Task: estimate the GGA-PBEsol result for Ti2Pt2CoCu3 (space group Pm).
Answer: ΔHf -0.45 eV/atom

Task: estimate the GGA-PBEsol result for a neutral tungsten vacancy in cubic WCoSrBaO6 (space group F-43m, #216) (40-atom supercell, referenced to the pure elements) (remark: not the ground state).
Answer: E_f 7.35 eV

Task: estimate the optB88-vdW result for Ti5Ru4Rh (space group P4/mmm) (remark: doubtful: it includes the strain energy of another functional's geometry).
Answer: ΔHf -0.80 eV/atom

Task: estimate the HSE12 result for the (11-20) face of rhombohedral Al5P2As2Sb (space group R3m, #160) (6.0 Å thin film) (remark: doubtful: it includes the strain energy of another functional's geometry).
Answer: surface energy σ 0.84 J/m2

Task: estimate the r²SCAN result for the (0001) face of rhombohedral CoRu4 (space group R-3m, #166) (10.6 Å thin film) (remark: doubtful).
Answer: work function Φ 4.87 eV

Task: estimate the r²SCAN result for the (100) surface of CaTiF6 (space group C2/m) (4.1 Å film).
Answer: electron affinity (EA) 4.34 eV

Q: What does r²SCAN give for the (10-10) face of rhombohedral Au6SrSi (space group R-3m, #166) (9.7 Å thin film)?
A: The work function Φ is 4.23 eV.

Q: What does r2SCAN+rVV10 give for orthorhombic Co8Ir3Fe3 (space group Cmmm, #65) (remark: doubtful: it includes the strain energy of another functional's geometry)?
A: The ΔHf is -0.03 eV/atom.